Simulation summary

Compound	Case	Method	Remark	Result
gaseous iPr-amd⁻	singlet, anion of: the neutral radical of the N,N'-diisopropylacetamidinato ligand	ωB97X-D3(BJ)	-	length of the shortest C-H bond 1.098 Å; largest bond distance r(C–H) 1.113 Å; distance between bonded carbon atoms 1.535 Å; length of the shortest C-N bond 1.324 Å; largest bond distance r(C–N) 1.449 Å
amorphous In-Ga-Zn oxide (In:Ga:Zn = 1:2:1)	O atom (bonded to 1 In, 1 Ga and 1 Zn; 3.09 Å from the defect) at an O vacancy (charge 0; the missing O was bonded to 1 In, 2 Ga and 1 Zn; nearest metals Ga at 1.6 Å, In at 1.7 Å, Ga at 2.1 Å, Zn at 2.5 Å and Zn at 3.6 Å)	HSE06 on r2SCAN geometries	such values missed their lab check; a learned potential made the glass	¹⁷O QCC (C_Q) 4.62 MHz